First-principles data

Compound  Space group  Theory  Result
ScMgGe  #62  r²SCAN  net magnetization 0.15 μ_B/atom
CsBiHgTe3  #63  r2SCAN + SOC  valence-band spin splitting 0.00 meV; linear-in-k valence-band spin-splitting parameter 0.00 eV Å; spin splitting of the conduction band 0.00 meV; spin-splitting strength α in the conduction band 0.00 eV Å
NbV5Ga6  #10  r²SCAN  electric field gradient V_zz at Nb 4.77 ×10²¹ V/m²; (V_xx − V_yy)/V_zz at the Nb site 0.29; magnitude of C_Q(Nb) 36.9 MHz; highest-frequency Nb NQR line 6.11 MHz
Ca2CeZrN4  #10  r²SCAN  electron DOS effective mass 0.78 m_e; effective density of states in the conduction band at 300 K 1.7e+19 cm⁻³; energy of the next conduction band above the lowest one 0.00 eV; hole mass 0.69 m_e; density of states effective mass of holes 0.75 m_e; VB effective density of states at 300 K 1.6e+19 cm⁻³